DFT results

HSE06 run on K2CS3 (space group C2/m) finished: computed energy gap = 2.35 eV
r2SCAN+rVV10 run on LiAgCu2O4 (space group C2/m) finished: computed energy gap = 0.13 eV
r2SCAN run on BaCrRuH6 (space group Cc) finished: computed energy gap = 0.87 eV
HSE06 run on RbHgF3 (space group P63/mmc) finished: computed energy gap = 3.94 eV
DD-r2SCANH run on LiAlO2 (lithium aluminate) (space group P63mc) finished: computed energy gap = 10.64 eV
r2SCAN+U run on Na2FeO3 (space group Cc) finished: computed energy gap = 1.32 eV
HSE06 run on Mg3NF3 (space group Pm-3m) finished: computed energy gap = 5.33 eV
PBE run on Co5Ru6Ga9 (space group R-3m) finished: computed energy gap = 0.00 eV